Computed values

- Na2Cu2ZrS4 (space group C2/m), (001) surface, 6.5 Å film: vdW-DF-cx IP 2.8 eV
- ZrTa5C6(010) surface (space group Cmmm), film 20.1 angstroms in thickness: mTASK density of states N(E) averaged over approximately E_F ± 0.2 eV 0.272 states/eV per atom
- HfWO5 (space group Pm): r2SCAN meta-GGA ΔE_f -2.8 eV/atom
- Sc3TaNb2C6 (space group C2/m), V_{C} (q = 0) (site 2 of 2), 36 atoms per supercell, pure elements as reference: DFT-LDA (remark: doubtful: it includes the strain energy of another functional's geometry) energy of formation 0.8 eV
- Ca2MgAsBi (space group Cmc2_1): r2SCAN0 computed bandgap energy 2.4 eV
- InBi3Te4 (space group I4/mmm), V_{In} (q = 0), 40 atoms per supercell, pure elements as reference: DFT-LDA (remark: doubtful: it includes the strain energy of another functional's geometry) energy of formation 0.5 eV
- RbReO4(001) surface (space group I4_1/a), film 13.0 angstroms in thickness: BEEF-vdW electron affinity χ 3.4 eV
- rhombohedral BaBiO3(10-10) surface (space group R-3), film 3.6 angstroms in thickness: AM05 IP 4.7 eV